Calculated properties

With r2SCAN+rVV10, we obtain for (dimethylamino)trimethylsilane adsorbed on SiO2(101) (α-cristobalite, 4.9 Si-H/nm²) (1.63 nm² cell) a shortest distance from the molecule's H to the surface's Si of 3.12 Å and a net Bader charge of the adsorbed molecule of 0.00 e.